{"formula": "Ca2 O8 Ru3", "sg": "No. 12", "xc": "r²SCAN", "remark": "doubtful", "formation energy per atom [eV/atom]": -1.8}
{"formula": "Bi1 Hf1 Mg2 O6", "sg": "No. 146", "xc": "SevenNet-0 (machine-learned potential)", "formation energy per atom [eV/atom]": -2.4}